Simulation summary

| formula | space group | theory | result |
|---|---|---|---|
| Na4UO5 | I4/m | HSE06 | theoretical band gap E_g 4.10 eV |
| MnFeSiO4 | Cmc2_1 | r2SCAN+U | cell volume per atom 10.7 Å³/atom |